Computed values

rev-vdW-DF2 run on NbMo2S5Se in No. 8, 2D sheet, 2 layers (remark: doubtful) finished: work function φ = 5.9 eV
rev-vdW-DF2 run on Ca2Ni2Zn in No. 71, (100)-oriented surface, 8.2 Å film finished: work function φ = 3.3 eV
HSE06 hybrid DFT run on Ti2Se in No. 12, (100)-oriented surface, 13.7 Å film finished: work function φ = 4.2 eV
r2SCAN meta-GGA run on CuSnSb in No. 216, (110)-oriented surface, 4.6 Å film finished: work function φ = 4.5 eV
WC run on HfNbSnS6 in P312, sheet, 2 layers finished: work function φ = 5.8 eV
DFT (PBEsol) run on VTc in Pm-3m, (110) surface, 4.2 Å film finished: work function φ = 4.6 eV
HSE06 hybrid DFT run on ScTe2 in Immm, (100) surface, 11.7 Å film finished: work function φ = 5.0 eV
r2SCAN meta-GGA run on AuCuSi in F-43m, (110) surface, 6.1 Å film finished: work function φ = 4.7 eV
HSE06 hybrid DFT run on FeCu8 in I4/mmm, (001) surface, 7.1 Å film (remark: not the ground state) finished: work function φ = 4.3 eV
DFT (PBEsol) run on orthorhombic RuB2, (110)-oriented surface, 4.9 Å film finished: work function φ = 5.4 eV
r²SCAN+D3(BJ)-ATM+SOC run on TaMoSe4 in No. 6, 2D sheet, 2 layers finished: work function φ = 5.6 eV
r²SCAN+D3(BJ)-ATM run on ScPdAu4 in No. 12, (010)-oriented surface, 17.3 Å film finished: work function φ = 4.8 eV
DFT (PBEsol) run on ordered Ta0.375Nb0.625 in No. 123, (110)-oriented surface, 11.6 Å film finished: work function φ = 4.7 eV
r²SCAN+SOC run on La3Y2 in No. 166, (10-11)-oriented surface, 9.3 Å film finished: work function φ = 3.1 eV
r²SCAN+SOC run on La2IrPd in No. 225, (110)-oriented surface, 5.0 Å film finished: work function φ = 2.6 eV
HSE06 hybrid DFT run on PdNi5 in No. 187, (11-20)-oriented surface, 6.3 Å film finished: work function φ = 4.4 eV